First-principles data

PBEsol on HSE06 geometries run on tetragonal SrTiO₃, Mn at the Ti position (Mn_Ti), charge 0, spin 3/2, about C1 symmetry, nucleus: Sr with 12 O at 2.67 to 2.88 Å, 3.34 Å from the atom with the most spin, mean of 6 alike (remark: some of the distortion may be the host's own; its structure isn't quite that of the measured centre; the isotropic part lacks core polarization) finished: isotropic ⁸⁷Sr hyperfine coupling a = -0.59 MHz, axial ⁸⁷Sr hyperfine coupling b (A∥ = a + 2b) = -0.11 MHz
B2GP-PLYP-D3(BJ)//ωB97X-D3(BJ) run on gas-phase dissociative electron attachment e⁻ + SbMe2(OSiMe3) → SbMe(OSiMe3)⁻ + CH3 (remark: not checked against measurements) finished: thermochemical threshold energy at 0 K = 1.39 eV
LAK on r2SCAN geometries run on amorphous In-Ga-O with In:Ga = 1:2, Ga atom (bonded to 4 O at 1.78 to 1.93 Å), defect-free, melt-quenched sample 4 (remark: such values missed their lab check; a learned potential made the glass) finished: quadrupole coupling C_Q of ⁷¹Ga = 20.5 MHz
RPBE//rev-vdW-DF2 run on atomic I adsorbed on Ni/Si-terminated NiSi(111) precovered with 1.9 acac per nm², 1.54 nm² cell, acac: acetylacetonate (remark: the same calculation in rev-vdW-DF2 missed its lab check on clean surfaces) finished: adsorption energy (negative if bound) = -2.18 eV
TASK on r2SCAN geometries run on R3m-structured InGaZnO₄ with 4.9×10²⁰ W atoms per cubic centimeter in place of 4% of its Ga atoms, Ga, Zn in separate layers, ordered array of neutral dopants, undoped-host r2SCAN cell, site point group 3m, SOC off (remark: not checked against measurements; another form is close in energy, and other methods may prefer it) finished: Fermi level above the conduction band edge = 0.707 eV
r²SCAN run on non-crystalline InGaZnO₄ formed by cooling at 3 kelvin per picosecond, Zn atom (bonded to 4 O and 1 H; to 4 O without the defect; 1.84 Å from the defect) at an O vacancy with one H 3.4 Å away (charge -1; as H on metal; the missing O was bonded to 2 Ga and 2 Zn; the metals nearest to the vacant site are Zn at 1.3 Å, Zn at 1.6 Å, Ga at 2.3 Å, In at 2.8 Å and Ga at 3.2 Å) (remark: not checked against measurements; a learned potential made the glass; it may ionize in a larger cell; metals trap two of the electrons, and in HSE06 such forms are almost never as stable as charge +1; without the cell's charged background, about 0.2 eV higher per unit of positive charge; with the core hole its sign may differ) finished: initial-state Zn 1s binding-energy shift (relative to its element's mean in the defect-free film) = -0.02 eV, initial-state Zn 1s binding-energy shift (relative to the same atom without the defect) = 0.04 eV
HISS + transition-state theory with a kT/h prefactor run on near-interface O vacancy at Al₂O₃ on cation-terminated In₀.₅Ga₀.₅As(001), 5.8 Å into the amorphous Al2O3 from interface 1, the upper cation-terminated (001) face of In0.5Ga0.5As against Al2O3, total charge 0, reaction: the O vacancy + H2 → 2 H on its cations (remark: one path at one site in one model; not checked against measurements) finished: log10 of the zero-point-corrected reverse rate per second (at 125 °C) = -14.4, log10 of the zero-point-corrected reverse rate per second (at 400 °C) = -3.0
optB88-vdW//rev-vdW-DF2 run on the reaction Si3H8* → SiH3SiH2* + SiH3* on Ru/Si-terminated CsCl-type RuSi(110) precovered with 3.1 PF3 per nm², 0.97 nm² cell (remark: the same calculation in rev-vdW-DF2 missed its lab check on clean surfaces' barriers; the saddle has no imaginary mode on a rigid slab; the barrier may be too low, as DFT didn't follow the whole path) finished: energy of the transition state relative to the gas-phase reactant = -1.06 eV, energy of the transition state less that on the clean surface, both relative to the gas = 1.37 eV
r2SCAN+rVV10 run on BF3 adsorbed on bare AlN(10-10), coverage 1.08 per nm², intact (remark: at best metastable, as a reacted form is lower in r2SCAN+rVV10; a bond of the surface opens) finished: net Bader charge on the adsorbate = -0.19 e, vacuum level shift on adsorption = 0.71 eV
HSE run on baddeleyite (ZrO₂), Sc-Ta pair (Sc_Zr–Ta_Zr), charge -1, spin 1/2, about C1 symmetry, nucleus: Zr with 7 O at 2.06 to 2.26 Å, 3.47 Å from the atom with the most spin (remark: hardly checked against measurements for such a metal; the isotropic part is numerically unsure by about 3 MHz; the isotropic part lacks core polarization) finished: principal ⁹¹Zr hyperfine value (smallest in size) = -4.87 MHz, principal ⁹¹Zr hyperfine value (middle in size) = -5.15 MHz, principal ⁹¹Zr hyperfine value (largest in size) = -6.54 MHz
optB88-vdW//rev-vdW-DF2 run on surface decomposition of MoOI₄* to MoOI₃* + I* on the Si termination of Mo₅Si₃(110) (remark: the same calculation in rev-vdW-DF2 missed its lab check) finished: activation barrier from the adsorbed reactant = 0.05 eV, energy of the transition state relative to the gas-phase reactant = -4.35 eV
r2SCAN on r2SCAN+rVV10 geometries run on clean monoclinic HfO₂(-111) slab, W atom (in F4W; bonded to 4 F, and to 2 O of the surface) of the adsorbed product of the step WF5* → WF4* + F* (earlier: WF6 dissociates at its bond to F), surface concentration Γ = 0.76 nm⁻² (remark: the product may have lower forms; less sure, as electrons probably drifted into a level that the hole pulls down) finished: Bader charge of W (with the core hole, counting its charge) = 3.00 e, adsorbate's gain of Bader electrons with the core hole (which overstates the charge transfer) = 0.77
rev-vdW-DF2 run on clean Mo(110), band of the bend of NH bonded to C and two Mo (the 2nd highest in wavenumber of 3 such; one mode per cell) at the reacting site after the step aniline → NHPh* + H* (aniline dissociates at a bond to H), A_cell = 1.1 nm² (remark: not checked against measurements; the product may have lower forms) finished: infrared intensity (per cell, field normal to the surface) = 7.6 km/mol
HSE run on 4H-SiC (P63mc), O on C's site next to Ti on Si's site, 4H polytype, charge +1, spin 1/2, on the hexagonal site of C and the quasi-cubic site of Si, about Cs symmetry, nucleus: Si with 3 C at 1.83 to 1.86 Å and 1 O at 1.92 Å, 3.04 Å from the atom with the most spin finished: net spin on the atom (in its Voronoi cell) = 0.006 electrons, net s spin on the atom (in its PAW sphere) = 0.001 electrons, net p spin on the atom (in its PAW sphere) = -0.001 electrons, net d spin on the atom (in its PAW sphere) = 0.002 electrons
BEEF-vdW on rev-vdW-DF2 geometries run on wurtzite ZnO, clean (10-10) surface, ordered monolayer of the alcohol C12H26O (R-OH → RO* + H*, R = dodecyl, H* on a surface anion), areal density 3.98 nm⁻², 2-molecule supercell (remark: not checked against measurements; protons moved, so the layer isn't quite the equation's product) finished: reaction energy per molecule (from the uncoated surface and the gas, negative if favourable) = -1.89 eV
PBEsol on HSE06 geometries run on α-Al2O3 (R-3c), C on O's site next to Zn on Al's site, charge +2, spin 1/2, about C1 symmetry finished: net spin on all the Al atoms = 0.08 electrons, net spin on all the C atoms = 0.54 electrons, net spin on all the O atoms = 0.33 electrons, net spin on all the Zn atoms = 0.05 electrons
PBEsol ΔSCF on r2SCAN+rVV10 geometries run on Si₀.₅Ge₀.₅(100) slab with one Si-bound OH and one Ge-bound H per dimer, alternating between the two sides of the row, C atom (in C2H5; bonded to 3 H and C) of reacted ZnEt2 (split into C2H5Zn (on Ge and O) and C2H5 (on Si)), surface concentration Γ = 0.82 nm⁻² (remark: not checked against measurements; one random arrangement of the alloy; other products may be lower) finished: core-level C 1s binding-energy shift (relative to C bonded to 3 H and C in gaseous ZnEt2) = -1.39 eV
r²SCAN run on As-for-Si substitution at the CSL interface of B20 CoSi(001) and TiN(111) (N-terminated), area per solute 1.15 nm², supercell with 6:15 surface cells, rotation angle 0°, in-plane strains in TiN of 1.5% and -2.4% (remark: not checked against measurements; an idealized interface, with no sites tried inside the TiN; r2SCAN probably overstates its magnetism; may not be fully relaxed; the host has moments that may be an artifact; the interface was relaxed in a higher electronic state) finished: free-surface segregation energy from a substitutional site in bulk CoSi (negative if bound) (solute on the CoSi fracture surface) = -1.73 eV
rev-vdW-DF2 with HSE06 band edges run on InAlP₂ (P-4m2), Sb at the P position (Sb_P), chemical potentials referenced to the elemental phases (remark: not checked against measurements) finished: formation energy with Fermi level in mid gap = 1.12 eV, most stable charge with Fermi level in mid gap = 0.00 e
r2SCAN+rVV10 run on initially bare (100) surface of MgO after O→S exchange of 2.8 per nm², A = 1.41 nm² per surface cell finished: mean Bader charge before the modification (surface Mg bonded to 1 S of the added atoms) = 1.74 e, mean Bader charge after the modification (surface Mg bonded to 1 S of the added atoms) = 1.73 e, mean length of the intact back bonds to O before the modification (surface Mg bonded to 1 S of the added atoms) = 2.094 Å, mean length of the intact back bonds to O after the modification (surface Mg bonded to 1 S of the added atoms) = 2.089 Å
transition-state theory on r2SCAN+rVV10 run on non-crystalline Al₃O₃N, reaction Al-N + H2 → Al-H + H-N of one molecule with one Al-N bond, at a 1.85 Å scissile bond chosen as representative, where the attacked aluminum has 2 O and 2 N ligands and the leaving nitrogen binds 4 Al, its other bonds at 85°, 107° and 125° to this one (remark: not checked against measurements; a learned potential made the glass; other bonds change too; may be several orders of magnitude too high; the search is unsure in glasses with a metal; the attacked bond doesn't fully break; no tunnelling or back reaction) finished: log10 of the rate per bond in s⁻¹ (in equilibrium with the gas at 1 bar, 25 °C) = -39.1
LAK on r2SCAN geometries run on a-In–Ga–Zn–O with cation ratio In:Ga:Zn = 2:3:1, Ga atom (neighbours O at 1.81, 1.83, 1.83 and 1.84 Å; nearest metal In at 2.94 Å; 3.94 Å from the defect) at an O vacancy (charge +2; the missing O was bonded to 1 In and 2 Ga; nearest metals Ga at 2.2 Å, In at 2.2 Å, Ga at 2.8 Å, Zn at 3.0 Å and In at 3.1 Å) (remark: such values missed their lab check; a learned potential made the glass) finished: quadrupole coupling C_Q of ⁷¹Ga = -15.2 MHz, field-gradient asymmetry η = 0.52
r²SCAN run on amorphous Ga-Zn-O with Ga:Zn = 1:1, Zn atom (bonded to 4 O; 3.34 Å from the defect) at an O vacancy holding one H (charge -1; as H on metal; the missing O was bonded to 2 Ga and 2 Zn; nearest metals Ga at 1.7 Å, Zn at 2.1 Å, Ga at 2.3 Å, Zn at 2.4 Å and Zn at 2.8 Å) (remark: such values missed their lab check; a learned potential made the glass; it may ionize in a larger cell; metals trap two of the electrons) finished: quadrupole coupling C_Q of ⁶⁷Zn = -16.7 MHz, field-gradient asymmetry η = 0.63
transition-state theory with Eckart tunneling on PW6B95-D3(BJ)//ωB97X-D3(BJ) run on bimolecular gas-phase exchange TiBr₄ + TiCl₄ → TiBr₃Cl + TiBrCl₃ (remark: not checked against measurements) finished: log10 of the rate constant in cm³ molecule⁻¹ s⁻¹ (100 °C, high-pressure limit) = -15.6, log10 of the rate constant in cm³ molecule⁻¹ s⁻¹ (200 °C, high-pressure limit) = -15.5, log10 of the rate constant in cm³ molecule⁻¹ s⁻¹ (300 °C, high-pressure limit) = -15.4, log10 of the rate constant in cm³ molecule⁻¹ s⁻¹ (400 °C, high-pressure limit) = -15.3